First-principles data

When filled β-manganese Mo<sub>3</sub>Co<sub>2</sub>N is calculated with r²SCAN, the bulk modulus B<sub>0</sub> is 279 GPa.
We ran r²SCAN on Pr<sub>6</sub>SiN<sub>4</sub> (space group Cmcm, No. 63) (remark: 4f moments left out; the magnetic order is undecided) and found that its maximum on-site magnetic moment is 0.12 μB, its net magnetization is 0.05 T and its magnitude of the spin polarisation P at the Fermi energy is 19 %.
We ran r²SCAN on Ti<sub>5</sub>GeN<sub>4</sub> (space group P6<sub>3</sub>/mmc, No. 194) and found that its total magnetic moment per atom is 0.00 Bohr magnetons per atom.
When the (010) surface of HfTi2AlN (space group Cmcm) is calculated with r²SCAN, the WF is 4.85 eV.
When calcium pyrovanadate (Ca<sub>2</sub>V<sub>2</sub>O<sub>7</sub>) (space group P-1, No. 2) is calculated with r²SCAN, the average volume per atom is 13.1 Å^3/atom.
We ran r²SCAN on the (1 0 0) surface of PrMoO<sub>4</sub>Br (space group C2/m, No. 12) (remark: on (100), next to Mo and O) and found that its kinetic barrier to dissociation of surface-bound H<sub>2</sub> with the r2SCAN meta-GGA is 1.94 eV, its r2SCAN H<sub>2</sub>(g) dissociative chemisorption barrier is 1.787 eV, its r2SCAN energy of H<sub>2</sub> fragments coadsorbed on neighboring sites is 0.68 eV and its r2SCAN transition-state energy for H<sub>2</sub> dissociation is 1.79 eV.
When the (110) surface of LiTl7Ti8W8O40F8 (space group Cm) is calculated with r²SCAN, the E<sub>surf</sub> is 0.58 J m-2.
We ran HSE on C<sub>8</sub>F<sub>8</sub> (space group I4<sub>1</sub>/a, No. 88) and found that its calculated band gap is 5.55 eV. Measurements on C8F8 (fluorographene) find an optical gap of 3.1 eV (fluorinated graphene paper, approximate, optical transmission).
We ran r2SCAN+rVV10 on Pb<sub>3</sub>Te<sub>2</sub>Br<sub>2</sub> (space group R-3m, No. 166) and found that its average volume per atom is 34.6 Å^3/atom.
When intermetallic LaAu<sub>4</sub>In<sub>2</sub> (space group I4/mmm, No. 139) is calculated with r²SCAN, the average volume per atom is 21.2 Å^3/atom.
When the (010) surface of Mg3HgO4 (space group Pmn21) is calculated with the study of adsorption in HSE06 (starting from r2SCAN's structures), the E<sub>ad</sub> of H using HSE06 is -1.04 eV.
When interstitial boron (B<sub>i</sub>) in NdPdP (neodymium palladium phosphide) (space group P6<sub>3</sub>/mmc, No. 194) is calculated with r²SCAN (remark: 4f moments left out), the binding energy of a single interstitial B atom is -1.94 eV, the lattice volume expansion due to a single boron interstitial is 8.0 Å³ and the total magnetic moment of the cell with one extra B atom relative to the pristine cell is 0.00 μB.
When the (1 0 0) surface of intermetallic La<sub>6</sub>Ir<sub>3</sub>Ga (space group Amm2, No. 38) is calculated with r²SCAN, the E<sub>surf</sub> is 0.69 J m-2.
When CaNi<sub>7</sub>Al<sub>16</sub>O<sub>32</sub> (calcium nickel aluminum oxide) (space group Cm, No. 8) is calculated with r2SCAN+U, the average volume per atom is 9.6 Å^3/atom.
We ran HSE on CsOsRe<sub>2</sub>Se<sub>4</sub>Cl<sub>3</sub> (space group Cc, No. 9) and found that its calculated band gap is 2.68 eV.
When the (1 0 -1) surface of Cs<sub>12</sub>Hg<sub>11</sub>CdSb<sub>12</sub>Se<sub>36</sub> (space group Cm, No. 8) is calculated with r²SCAN (remark: may be polar), the E<sub>surf</sub> is 0.24 J m-2.
When the (201) surface of ZrFeSi (space group Pnma) is calculated with r2SCAN+rVV10, the WF is 3.99 eV.
We ran r2SCAN+rVV10 on a neutral Te vacancy in Bi2Sn2Te5 (space group P-3m1) (Te-rich) and found that its formation energy E<sub>f</sub> is 1.81 eV.
When BaCaTi2O6 (space group Amm2) is calculated with r2SCAN+rVV10, the calculated band gap is 2.53 eV.
We ran GGA-PBEsol on intermetallic LaNi<sub>4</sub>Cu (space group Cmmm, No. 65) and found that its average volume per atom is 13.9 Å^3/atom.
We ran r²SCAN on niobium indium carbide MAX phase and found that its calculated band gap is 0.00 eV. Experiment gives it a band gap of 0 eV (a metal, no gap).
We ran r2SCAN+rVV10 on La<sub>2</sub>PdSb<sub>2</sub> (lanthanum palladium antimonide) (space group P6<sub>3</sub>mc, No. 186) and found that its volumetric mass density is 7.18 g/cm³, its energy above the convex hull of competing phases is 1 meV/atom, its atomization energy per atom is 5.06 eV atom⁻¹ and its DOS at E<sub>F</sub> is 0.11 per eV per atom.
When BaPbTi<sub>2</sub>O<sub>6</sub> (barium lead titanium oxide) (space group P4mm, No. 99) is calculated with HSE, the calculated smallest direct band-gap energy E<sub>g</sub>,dir is 3.93 eV, the calculated SOC-corrected band gap is 3.19 eV and the volumetric mass density is 6.90 g/cm³.
We ran PBEsol against the same mixture relaxed again on RuVTe<sub>3</sub> (ruthenium vanadium telluride) (space group P2<sub>1</sub>/m, No. 11) (compare: mixture) and found that its PBEsol energy relative to the mixture of competing phases is 105 meV/atom.
When MgCd<sub>7</sub>O<sub>8</sub> (magnesium cadmium oxide) (space group P3m1, No. 156) is calculated with HSE, the average volume per atom is 15.7 Å^3/atom.
We ran r²SCAN on Bi<sub>2</sub>Os<sub>2</sub>O<sub>7</sub> (bismuth osmium oxide) (space group Fd-3m, No. 227) and found that its total magnetic moment per atom is 0.00 Bohr magnetons per atom.
When the (2 0 1) surface of B20 TcSi is calculated with r²SCAN, the WF is 4.55 eV.
When Ca<sub>16</sub>Cr<sub>15</sub>O<sub>42</sub>(SO<sub>6</sub>) (space group P-1, No. 2) is calculated with r2SCAN+U, the bulk modulus B<sub>0</sub> is 188 GPa.
When intermetallic Pr<sub>2</sub>Mn<sub>4</sub>Co<sub>13</sub> (space group R3m, No. 160) is calculated with r²SCAN (remark: 4f moments left out), the total magnetic moment per atom is 1.78 Bohr magnetons per atom. In the lab, Pr2Mn4Co13 (phase not stated) shows a saturation moment per atom of 1.26 μB (77 K).
When alpha-MoSi2 (space group I4/mmm) is calculated with r2SCAN+rVV10, the formation energy from the elements is -0.50 eV atom⁻¹. Experiment gives it a formation enthalpy of -31.48 kcal/mol, or -0.455 eV/atom (298 K).
We ran the study of a defect (r2SCAN, against HSE06's band edges) on interstitial hydrogen (H<sub>i</sub>) in YGG (YGG) and found that its defect formation energy at mid-gap under the most favorable growth conditions is 0.61 eV.
We ran r²SCAN on the (11-20) surface of Ca13Au7 (space group R-3) and found that its WF is 2.75 eV.